LAK on r2SCAN geometries run on reduced-density amorphous InGaZnO4 (ρ = 4.75 g cm⁻³), In atom (neighbours O at 2.12, 2.13, 2.16, 2.22 and 2.54 Å; H at 2.03 Å; nearest metal Zn at 3.00 Å; 2.03 Å from the defect) at an O vacancy holding one H (charge +1; as H on metal; the missing O was bonded to 3 In; nearest metals In at 2.0 Å, In at 2.2 Å, In at 2.3 Å, Ga at 3.2 Å and Zn at 3.6 Å) (remark: such values missed their lab check, which had only other elements; a learned potential made the glass) finished: ¹¹⁵In quadrupolar coupling constant C_Q = 232 MHz, quadrupole asymmetry parameter η = 0.35